| Compound | Symmetry | System | Functional | Remark | Result |
|---|---|---|---|---|---|
| tetragonal Mg$_{4}$IrCu | P4/mmm | neutral antisite Mg on the Cu sublattice, 24-atom cell | DFT (PBEsol) | - | DOS within ~0.4 eV of E$_{F}$ 0.287 states/eV per atom |
| Ti2SnN | - | (11-20) film, about 8 Å thick (on the ordered crystal's own axes), with Si for the outermost Sn | r2SCAN meta-GGA | doubtful | work function 3.6 eV |
| CuZnRhO4 | Imma | Au substituting for Zn, 1 in 4 | DFT-LDA | - | DOS within ~0.4 eV of E$_{F}$ 0.625 states/eV per atom |
| Ru2B3 | P63/mmc | Ta substituting for Ru, 1 in 16 | r2SCAN meta-GGA | - | DOS within ~0.4 eV of E$_{F}$ 0.221 states/eV per atom |
| tetragonal Zr$_{2}$PtPdCu$_{2}$In$_{2}$ | P-4m2 | Fe atom occupying a Cu lattice site (site 1 of 2), 1 in 8 | MACE-MPA-0 (machine-learned potential) | - | substitution energy 0.6 eV |
| tetragonal AgCuTeO | P4/nmm | - | MACE-MPA-0 (machine-learned potential) | - | lowest Γ-point phonon frequency excluding acoustic modes (imaginary reported as negative) 19.17 cm⁻¹ |
| monoclinic Ba$_{2}$SnSiS$_{6}$ | C2 | - | WC | doubtful: it includes the strain energy of another functional's geometry | BaSiS$_{3}$–BaSnS$_{3}$ mixing energy (C2/m endmembers as reference) 19.04 meV per atom |
| hexagonal NiSn$_{3}$(10-10) surface | P6$_{3}$/m | 12.2 Å film | DFT (PBEsol) | - | DOS within ~0.2 eV of E$_{F}$ 0.433 states/eV per atom |